Computed values

According to r²SCAN, NaMgZnBO3Br2 [R3] has a V/N of 21 A^3/atom.